Within r²SCAN, an In atom (bonded to 6 O at 2.14 to 2.39 Å) in amorphous In-Zn oxide (In:Zn = 5:1) (defect-free, quenched sample 2) (remark: such values missed their lab check, which had only other elements; a learned potential made the glass; the sign means little, as η is near 1) is found to have a quadrupole coupling constant C_Q of ¹¹⁵In of -117 MHz and an EFG tensor asymmetry of 0.95.